InSb3Se4Te2, sheet | SCAN (remark: doubtful) | ionization potential (IP): 5.50 eV
MgZnO2 [Cm], (010) surface, 8.3 Å film | DFT-LDA | ionization potential (IP): 5.77 eV